DFT results

Cu3Bi2YO6 (space group C2/m) was studied in hybrid DFT (HSE06) (remark: doubtful: the cell and its end members may not have kept one structure), where its mixing enthalpy with respect to R-3m YCuO2 and R-3m BiCuO2 equals -10.55 meV atom⁻¹. Cu3BiY2O6 (space group C2/m) was studied in hybrid DFT (HSE06), where its mixing enthalpy with respect to R-3m YCuO2 and R-3m BiCuO2 equals -11.08 meV atom⁻¹.